Simulation summary

| Formula | Space group | Functional | Remark | Mixing energy relative to GaAl$_5$As$_4$Sb$_2$ and GaAl$_5$P$_4$Sb$_2$ in the P3m1 structure [meV/atom] |
|---|---|---|---|---|
| monoclinic Ga$_2$Al$_{10}$As$_7$PSb$_4$ | Cm | HSE06 hybrid DFT | doubtful: it includes the strain energy of another functional's geometry | 3.859 |